| formula | space group | functional | calculated electronic band gap [eV] |
|---|---|---|---|
| Cs2F4MoO2 | Imm2, No. 44 | r²SCAN+rVV10 | 4.0 |
| LiEuN | P42/mmc | r2SCAN | 0.0 |